First-principles data

Si3N4, recoiling Si atom, β-Si3N4 structure, bonded to 4 N, 182-atom cell at 0 K, kicked about 3° off [10-10], 51° from pointing at a bonded neighbour, on a line that passes 1.1 Å from the Si atom 2.8 Å ahead; r²SCAN molecular dynamics; maximum displacement of the primary knock-on atom after a recoil of 32.6 eV 2.92 Å; maximum displacement of the primary knock-on atom after a recoil of 35.7 eV 3.32 Å
aluminum nitride (space group P6₃mc), primary knock-on nitrogen atom, 192-atom wurtzite supercell at 0 K, primary knock-on atom bound to 4 Al, driven away from one of them approx. 3° off that bond line, 68° from aiming at a bonded neighbour, inclined 106° to the c axis, launch line offset 1.4 Å from the N atom 4.1 Å ahead; r²SCAN molecular dynamics; maximum displacement of the primary knock-on atom after a recoil of 11.9 eV 1.81 Å; maximum displacement of the primary knock-on atom after a recoil of 14.3 eV 2.18 Å; maximum displacement of the primary knock-on atom after a recoil of 17.2 eV 3.13 Å; maximum displacement of the primary knock-on atom after a recoil of 20.6 eV 4.15 Å; maximum displacement of the primary knock-on atom after a recoil of 22.6 eV 4.96 Å; maximum displacement of the primary knock-on atom after a recoil of 24.8 eV 5.24 Å
aluminium oxide, primary knock-on oxygen atom, corundum structure, PKA coordinated by 4 Al, 190-atom supercell at 0 K, recoil direction [0.96 -1 0.04 0.74], 29° from the direction to a bonded neighbor, impact parameter 0.8 Å with the O atom 2.6 Å ahead; r²SCAN molecular dynamics; maximum displacement of the primary knock-on atom after a recoil of 11.9 eV 1.01 Å; maximum displacement of the primary knock-on atom after a recoil of 17.2 eV 1.27 Å; maximum displacement of the primary knock-on atom after a recoil of 20.6 eV 1.44 Å; maximum displacement of the primary knock-on atom after a recoil of 24.8 eV 1.69 Å; maximum displacement of the primary knock-on atom after a recoil of 29.7 eV 2.05 Å; maximum displacement of the primary knock-on atom after a recoil of 35.7 eV 2.47 Å
silicon (space group Fd3̄m), primary knock-on silicon atom, 144-atom simulation box at 0 K, 4 bonded Si neighbours, knock-on along [-0.04 -0.73 1] at 35° to the direction towards one of them, Si atom 3.8 Å forward along the recoil axis and 0.6 Å off it; r²SCAN molecular dynamics; maximum displacement of the primary knock-on atom after a recoil of 20.6 eV 5.02 Å; maximum displacement of the primary knock-on atom after a recoil of 24.8 eV 5.14 Å; maximum displacement of the primary knock-on atom after a recoil of 27.1 eV 5.07 Å; maximum displacement of the primary knock-on atom after a recoil of 29.7 eV 5.11 Å